Q: What does r2SCAN+rVV10 give for AlZnCsAs₂ (Cmme)?
A: The electron effective mass m_n* (density of states) is 0.62 m₀, the effective conduction band density of states (300 K) is 1.2e+19 cm^-3, the ΔE to next CB is 0.00 eV, the hole mass is 0.78 m₀, the density of states effective mass of holes is 1.2 m₀ and the effective valence band density of states (300 K) is 3.4e+19 cm^-3.

Q: What does DFT-r2SCAN give for Ca3PbS4 (Pmmm)?
A: The electron effective mass m_n* (density of states) is 0.81 m₀, the effective conduction band density of states (300 K) is 1.8e+19 cm^-3, the ΔE to next CB is 0.09 eV, the hole mass is 0.39 m₀, the density of states effective mass of holes is 0.48 m₀ and the effective valence band density of states (300 K) is 8.2e+18 cm^-3.

Task: estimate the DFT-r2SCAN result for Sc₄Y₂C₃S₃ (C2/c).
Answer: electron effective mass m_n* (density of states) 0.87 m₀, effective conduction band density of states (300 K) 2e+19 cm^-3, ΔE to next CB 0.44 eV, hole mass 0.44 m₀, density of states effective mass of holes 0.67 m₀ and effective valence band density of states (300 K) 1.4e+19 cm^-3

Q: What does DFT-r2SCAN give for Pd₃Sr₂O₈ (R3̄m)?
A: The electron effective mass m_n* (density of states) is 7.9 m₀, the effective conduction band density of states (300 K) is 5.6e+20 cm^-3, the ΔE to next CB is 0.31 eV, the hole mass is 2.7 m₀, the density of states effective mass of holes is 2.9 m₀ and the effective valence band density of states (300 K) is 1.2e+20 cm^-3.